Calculated properties

compound & symmetry & system & theory & remark & result & experiment \\
\hline
monoclinic H$_{4}$MgZnO$_{4}$ & C2/m, #12 & substitutional copper on the magnesium site, 1 in 4 & PBE+D3(BJ) & - & a 10.74 Å; b-axis length 3.208 Å; lattice parameter c 5.483 Å; average distance from the dopant site to its 6 nearest neighbors 2.133 Å; relative variation of the volume per atom -0.363 % & - \\
orthorhombic Na$_{2}$Au$_{3}$ & Immm, #71 & (100)-oriented surface, 9.5 Å film & LDA & doubtful: it includes the strain energy of another functional's geometry & surface energy σ 0.77 J/m^2 & - \\
tetragonal Si$_{3}$CGe$_{2}$ & I$\bar{4}$m2, #119 & substitutional aluminum on the silicon site (next to 4 Ge), 16.7% Al & WC & doubtful & D(E) averaged from about 0.4 eV below to about 0.4 eV above E$_{F}$ 0.209 states/eV per atom & - \\
BiSbS$_{3}$ & - & substitutional tin on the bismuth site in a sheet, 1 in 4 & PBE & - & energy of substitution 0.31 eV & - \\
beta-NaS & - & - & HSE06 & - & calculated bandgap 2.43 eV & - \\
tetragonal HfSiTe & P4/nmm, #129 & (100)-oriented surface, 3.7 Å film & r²SCAN & - & calculated bandgap 0.00 eV & - \\
cubic AlIn$_{3}$As$_{4}$ & P$\bar{4}$3m, #215 & substitutional cadmium on the aluminum site, 1 in 4 & PBE & doubtful & energy of substitution 1.10 eV & - \\
AlInN2 & Cm & - & PBE0 & - & calculated bandgap 2.90 eV & Al0.5In0.5N (alloy, wurtzite, P63mc): optical gap = 2.56 eV (film, sputtered on sapphire, degenerate n-type 10^20-10^21 cm-3, Burstein-Moss shifted) \\
In2B3AlAs6 & Cm & - & PBEsol & - & heat of formation 0.10 eV atom⁻¹ & - \\
orthorhombic Cs$_{2}$NiPd$_{2}$Se$_{4}$ & Fmmm, #69 & - & PBE & - & average distance from Pd to its 4 nearest neighbors 2.492 Å & - \\
orthorhombic Ti$_{3}$VO$_{8}$ & Cmmm, #65 & - & PBEsol & doubtful: the average over energy may be far from the value at the Fermi level itself, and can even change the other way & spin polarization P close to the Fermi level 83.51 % & - \\
rhombohedral Bi & R$\bar{3}$m, #166 & - & r²SCAN+rVV10 & doubtful & D(E) averaged from about 0.4 eV below to about 0.4 eV above E$_{F}$ 0.137 states/eV per atom & - \\